Computed values

compound & space group & method & min. optical phonon freq. at Γ (DFT-r2SCAN, neg. if imag.) [1/cm] & r2SCAN wavenumber of the highest optical mode at Γ excluding the non-analytical term [1/cm] & r2SCAN minimum phonon frequency ω$_{min}$ over cell-doubling modes (< 0 if imaginary) [1/cm] & softest unstable phonon frequency calculated with the r2SCAN functional (negative, or 0 if there is none) [1/cm] & maximum phonon frequency (r2SCAN) [1/cm] & r²SCAN mean phonon frequency [1/cm] \\
\hline
half-Heusler MgAuSn & F-43m & r2SCAN, harmonic & 130 & 208 & 50 & 0 & 226 & 136 \\
orthorhombic ScTe$_3$ & Cmcm & r2SCAN+rVV10, harmonic & 30 & 205 & 15 & 0 & 205 & 109 \\